Calculated properties

[GGA-PBEsol] monoclinic SrGeV2O8 (C2/m, No. 12): calculated energy gap = 3.0 eV